formula; space group; theory; result
HgBeTe2; I-42d; r²SCAN+rVV10 shifted to the HSE06 gap; "calculated onset–gap separation (E_onset − E_gap) 0.08 eV; photon energy at which the direct absorption coefficient reaches 10 μm⁻¹ 2.68 eV; linear absorption coefficient (direct transitions, 589 nm) 2.3 per μm; ideal PCE at 0.5 μm absorber thickness (direct transitions only) 21.9 %"
Mg3Ag4Ga2; C2/m; r2SCAN meta-GGA; electronic density of states at the Fermi level N(E_F) 0.27 per eV per atom
TmV6Sn6; P6/mmm; r2SCAN meta-GGA; "minimum V–V interatomic distance 2.73 Å; distance between the nearest vanadium and tin atoms 2.78 Å; distance between the nearest thulium and tin atoms 3.02 Å"
Ba4Y2Fe2O11; Pmc21; r²SCAN+U; paramagnetic Curie temperature θ_p 13 K
ZrRu4Si2; Pnma; r2SCAN meta-GGA; ρλ along the worst axis 102 ×10⁻¹⁶ Ω m²
Mg2Pd9Sb; P4/mmm; r2SCAN meta-GGA; "abs(C_Q) for Sb 11.0 MHz; highest Sb NQR frequency 3.31 MHz"
Ti3O4; Fmm2; r²SCAN+U; "hydrostatic pressure coefficient of the energy gap -24.2 meV/GPa; calculated band gap volume deformation potential 4.64 eV; calculated volume deformation potential of the minimum direct band gap 5.30 eV; logarithmic volume derivative of the magnetic moment 0.91; modulus of hydrostatic compression 191 GPa"
YBiO2S; P21/m; r2SCAN meta-GGA; "number of 4d electrons per yttrium atom in filled states 1.4; normalized first moment of the occupied Y 4d projected density of states about the VBM -3.38 eV; number of 6s electrons per bismuth atom in filled states 1.8; normalized first moment of the occupied Bi 6s projected density of states about the VBM -9.05 eV; number of 6p electrons per bismuth atom in filled states 1.5; normalized first moment of the occupied Bi 6p projected density of states about the VBM -4.20 eV"
BaCaTe4; P4/nbm; r²SCAN+rVV10 shifted to the HSE06 gap; "n(E ⊥ c) at 589 nm 4.19; n_c(589 nm) 2.88"
MnC4H4O4·4H2O; P-1; r²SCAN+U+rVV10; "modulus of rigidity (G) 10.7 GPa; E 29.1 GPa; Poisson's ratio σ 0.37; ρ_calc 1.98 g/cm^3; modulus of hydrostatic compression 26.2 GPa; elastic anisotropy (universal index) 10"
CsEuZnSe3; Cmcm; r²SCAN+rVV10; "centre of gravity of the occupied Zn 3d states with respect to the Fermi energy -6.40 eV; number of 4p electrons per selenium atom in filled states 4.8; centre of gravity of the occupied Se 4p states with respect to the Fermi energy -1.69 eV"
SrPd2P3; P2_1/c; r²SCAN + spin-orbit coupling; "spin splitting of the valence band 0.00 meV; spin-splitting coefficient α_VB 0.00 eV Å; spin-orbit-induced spin splitting in the conduction band 0.00 meV; conduction-band spin-splitting coefficient α 0.00 eV Å"